First-principles data

At the PBEsol level, Fe2Co5Ni in P4/mmm (+2% uniaxial strain along [001]) shows a density of states within about 0.2 eV of the Fermi level of 1.129 states/eV per atom, a spin polarisation near the Fermi level of -64.55 %, a largest spin moment on one atom of 2.377 μB, an energy relative to the unstrained cell of 2.472 meV/atom and a uniaxial stress, positive in tension of 3.925 GPa.